Simulation summary

## Cd3HgO4 in Pm-3m
optB86b-vdW results
mean atomic volume: 14 Å³/atom